Computed values

[HSE06-D3//r2SCAN+rVV10] trisilylamine adsorbed on bare GaN(10-10), coverage 1.01 per nm², intact (remark: not checked against measurements; at best metastable, as a reacted form is lower in r2SCAN+rVV10): E_ads (negative for stable adsorption) = -1.39 eV
[optB88-vdW//rev-vdW-DF2] WOCl4 on Si-terminated tetragonal WSi2(112) with 5.6 preadsorbed I atoms per nm², surface cell area 1.24 nm² (remark: the same calculation in rev-vdW-DF2 missed its lab check on clean surfaces; the surface itself rearranges; the layer rearranges into a higher form than its reference, and a lower one may exist; the layer has a lower arrangement that the search missed; may include a further rebuilding of the surface): adsorption energy (negative values indicate binding) = -0.86 eV
[HSE06-D3//r2SCAN+rVV10] O2 adsorbed on H-terminated 4H-SiC(000-1), with one H on each top C atom, intact molecule, surface coverage 1.02 nm^-2 (remark: not checked against measurements; the gap nearly closes, so it's sensitive to the cell and method; at best metastable, as a reacted form is lower in r2SCAN+rVV10): E_ads (negative for stable adsorption) = -0.09 eV
[RPBE//rev-vdW-DF2] AlCl3 on PF3-covered, Al-terminated RuAl(100) (PF3 coverage 1.9 nm⁻²), surface cell area 1.07 nm² (remark: the same calculation in rev-vdW-DF2 missed its lab check on clean surfaces): adsorption energy (negative values indicate binding) = -1.40 eV, change in adsorption energy relative to the clean surface (positive = weaker binding) = 0.28 eV
[optB88-vdW//rev-vdW-DF2] IrCp(CO)2 adsorbed on Ir(111) precovered with 7.4 O per nm², surface cell area 1.61 nm² (remark: the same calculation in rev-vdW-DF2 missed its lab check on clean surfaces): adsorption energy (negative values indicate binding) = -2.29 eV
[ωB97M-V//r2SCAN+rVV10] Zr(NMe2)4 adsorbed on α-cristobalite SiO2(101) with 4.9 F per nm², coverage 0.61 per nm², intact (remark: not checked against measurements; at best metastable, as a reacted form is lower in r2SCAN+rVV10): E_ads (negative for stable adsorption) = -1.00 eV
[r2SCAN+rVV10] SiH2I2 adsorbed on amorphous Al2O3 (F: 7.2 nm⁻²), intact molecule, surface coverage 0.90 nm^-2 (remark: not checked against measurements; one small patch, and a learned potential made the glass; the surface is metastable, as it has a lower form): E_ads (negative for stable adsorption) = -0.83 eV
[RPBE//rev-vdW-DF2] MoOBr adsorbate on the silicon-terminated (110) face of Mo3Si already covered by 17.7 additional silicon atoms per square nanometer, surface cell area 1.35 nm² (remark: the same calculation in rev-vdW-DF2 missed its lab check on clean surfaces; the surface itself rearranges; the search may have missed a lower arrangement of the layer): adsorption energy (negative values indicate binding) = -4.14 eV, change in adsorption energy relative to the clean surface (positive = weaker binding) = -0.17 eV
[RPBE//rev-vdW-DF2] Al(C2H5)Cl2* on Al/Cu-terminated η2-CuAl(001), Miller indices in the b < c < a setting (remark: the same calculation in rev-vdW-DF2 missed its lab check): adsorption energy (negative values indicate binding) = -1.22 eV, formation energy taking Al(s), CH4(g), HCl(g) and H2(g) as the reference states = -1.72 eV
[r2SCAN+rVV10//rev-vdW-DF2] Cl adatom on the Al-terminated (100) surface of NiAl (remark: the same calculation in rev-vdW-DF2 missed its lab check): adsorption energy (negative values indicate binding) = -4.45 eV, formation energy w.r.t. HCl(g) + H2(g) = -2.18 eV
[RPBE//rev-vdW-DF2] Al(CH3)ClI adsorbed on Al-terminated D023-ZrAl3(110) (remark: the same calculation in rev-vdW-DF2 missed its lab check; some starts fell apart, so it may be short-lived): adsorption energy (negative values indicate binding) = -1.13 eV, ΔE_form, energy zero set by solid Al and CH4, HCl, HI and H2 gases = -2.45 eV
[ωB97M-V//r2SCAN+rVV10] hydroxylated monoclinic ZrO2(001) (7.5 bridging OH per nm²) with adsorbed BCl3, intact molecule, surface coverage 0.93 nm^-2 (remark: not checked against measurements): E_ads (negative for stable adsorption) = -2.08 eV
[r2SCAN+rVV10] Me3Si-N(CH3)2 on the bare InAs(110) surface, intact molecule, surface coverage 0.64 nm^-2 (remark: this method missed its lab check): E_ads (negative for stable adsorption) = -1.12 eV
[optB88-vdW//rev-vdW-DF2] (CH3)2NNH2 adsorbed on Ru(0001) precovered with 1.3 cod per nm², 1.59 nm² cell, cod: 1,5-cyclooctadiene (remark: the same calculation in rev-vdW-DF2 missed its lab check on clean surfaces): adsorption energy (negative values indicate binding) = -1.46 eV
[RPBE//rev-vdW-DF2] atomic F adsorbed on Si-terminated IrSi(011) (axes b < a < c) precovered with 15.3 Si per nm², 1.57 nm² cell (remark: the same calculation in rev-vdW-DF2 missed its lab check on clean surfaces; the surface itself rearranges; the layer is metastable): adsorption energy (negative values indicate binding) = -5.29 eV, change in adsorption energy relative to the clean surface (positive = weaker binding) = -0.19 eV
[RPBE//rev-vdW-DF2] HCHO adsorbed on N(CH3)2-precovered Mo(110) with 4.5 N(CH3)2 per nm², surface cell area 1.12 nm² (remark: the same calculation in rev-vdW-DF2 missed its lab check on clean surfaces; the layer rearranges into a higher form than its reference, and a lower one may exist): adsorption energy (negative values indicate binding) = -0.75 eV, change in adsorption energy relative to the clean surface (positive = weaker binding) = 0.82 eV
[RPBE//rev-vdW-DF2] SiH2Cl2 adsorbed on Si-terminated CoSi2(111) precovered with 1.8 PF3 per nm², 1.12 nm² cell (remark: the same calculation in rev-vdW-DF2 missed its lab check on clean surfaces): adsorption energy (negative values indicate binding) = 0.19 eV, change in adsorption energy relative to the clean surface (positive = weaker binding) = 0.01 eV
[RPBE-D3//r2SCAN+rVV10] O2 on the bare (110) surface of rutile GeO2, intact molecule, surface coverage 0.93 nm^-2 (remark: not checked against measurements; depends on the slab's thickness): E_ads (negative for stable adsorption) = -0.13 eV
[rev-vdW-DF2] TiF4 on C2H5-covered, Al-terminated Al3Ti(110) (C2H5 coverage 5.7 nm⁻²), surface cell area 1.4 nm² (remark: this method missed its lab check on clean surfaces; the surface itself rearranges; the layer rearranges into a higher form than its reference, and a lower one may exist; an adsorbed state may be short-lived): adsorption energy (negative values indicate binding) = -0.63 eV, change in adsorption energy relative to the clean surface (positive = weaker binding) = 1.70 eV
[ωB97M-V//r2SCAN+rVV10] CF4 on chlorinated monoclinic HfO2(-111) with 2.3 singly coordinated (terminal) and 6.9 bridging Cl per nm², intact molecule, surface coverage 0.76 nm^-2 (remark: not checked against measurements): E_ads (negative for stable adsorption) = -0.21 eV
[RPBE//rev-vdW-DF2] CH3CH2I adsorbed on Rh(111) precovered with 3.0 CH2CHCH2 per nm², 1.01 nm² cell (remark: the same calculation in rev-vdW-DF2 missed its lab check on clean surfaces): adsorption energy (negative values indicate binding) = 0.31 eV, change in adsorption energy relative to the clean surface (positive = weaker binding) = 0.63 eV
[RPBE-D3//r2SCAN+rVV10] H2O2 on the fluorinated rutile SnO2(110) surface carrying 4.7 terminal and 4.7 bridging F atoms per nm², intact molecule, surface coverage 0.78 nm^-2 (remark: not checked against measurements; the gap nearly closes, so it's sensitive to the cell and method; depends on the slab's thickness): E_ads (negative for stable adsorption) = -0.52 eV
[ωB97M-V//r2SCAN+rVV10] HNMe2 adsorbed on fluorinated hexagonal La2O3(0001), with 15.0 F per nm², intact molecule, surface coverage 0.83 nm^-2 (remark: not checked against measurements; one of several forms of this termination; the surface is metastable, as it has a lower form): E_ads (negative for stable adsorption) = -1.16 eV
[rev-vdW-DF2//r2SCAN+rVV10] SiMe3Cl adsorbed on fluorinated wurtzite ZnO(0001), with 5.6 bridging F per nm², intact molecule, surface coverage 0.92 nm^-2 (remark: not checked against measurements; the slab has an unscreened polarization field; at best metastable, as a reacted form is lower in r2SCAN+rVV10; a bond of the surface opens): E_ads (negative for stable adsorption) = -0.82 eV